MgMnO6Te [P312] (at 8 GPa) was studied in HSE06 (remark: not the ground state), where its largest on-site spin moment equals 2.875 μB. ZrHf2GeO8 [Cm] (on the lattice of ZrTi2GeO8) was studied in HSE06, where its calculated band gap equals 6.0 eV. Within GW (G₀W₀@HSE06), C6H8Al2O4 [P-1] (-1% [001] uniaxial strain) is found to have a calculated band gap of 5.2 eV. CuGdOSe [P4/nmm] was studied in SevenNet-0 (machine-learned potential), where its Voigt–Reuss–Hill shear modulus equals 26.14 GPa, its Young's modulus E in the Hill approximation equals 71.03 GPa, its C11 equals 152.5 GPa, its C12 equals 58.02 GPa, its C13 equals 58.63 GPa and its C33 equals 107.6 GPa. Co4PSi3Y2 [P4mm] (magnetic ordering: ferromagnetic) was studied in r²SCAN (remark: doubtful), where its volume per atom equals 14 A^3/atom. BrOTl [Pmmn] was studied in r2SCAN+D3(BJ), where its calculated smallest direct gap equals 1.139 eV. CdGa2Ir2 [P4/mbm] was studied in HSE06, where its calculated band gap equals 0.0 eV. Cr2IrO8Sb [Cmmm] (-0.75% [001] uniaxial strain) was studied in r²SCAN (remark: doubtful), where its largest Cr–ligand distance in the first coordination shell equals 1.970 Å and its avg. transverse strain εT equals 0.231 %. Within PET-OMat-S (machine-learned potential), C2Nb2Ti [P4/mbm] is found to have a Voigt–Reuss–Hill shear modulus of 130.5 GPa, a Young's modulus E in the Hill approximation of 330.6 GPa, a C11 of 406.8 GPa, a C12 of 133.2 GPa, a C13 of 155.6 GPa and a C33 of 425.5 GPa. Within TASK, AuGeRhS4 [Imma] (-2.25% (100) biaxial strain, out-of-plane dimension fixed) is found to have a calculated smallest direct gap of 1.343 eV. Se4TaTe2W2 [P3m1] (in the unit cell of W2VSe4Te2) was studied in HSE06, where its N(E) within ~0.2 eV of EF equals 0.454 states/eV per atom. GaO4V [I4_1/a] was studied in PBEsol, where its Voigt–Reuss–Hill shear modulus equals 25.99 GPa, its Young's modulus E in the Hill approximation equals 66.02 GPa, its C11 equals 179.8 GPa, its C12 equals 104.2 GPa and its C13 equals 38.20 GPa. Within LDA, FeSi2Zr2 [C2/m] (remark: doubtful: it includes the strain energy of another functional's geometry) is found to have a ΔEf of -0.9 eV/atom. Within SCAN, AsCHf2 [P6_3/mmc] (+1% equibiaxial strain in (0001)) is found to have a N(E) within ~0.2 eV of EF of 0.426 states/eV per atom. Within LDA, Al6OsReU4 [P-3m1] (+4.5% [0001] uniaxial strain) is found to have a volume per atom of 17 A^3/atom. CGe2Sn3 [P-4m2] (+1.5% strain along [001], no Poisson relaxation) was studied in HSE06, where its N(E) within ~0.4 eV of EF equals 0.082 states/eV per atom.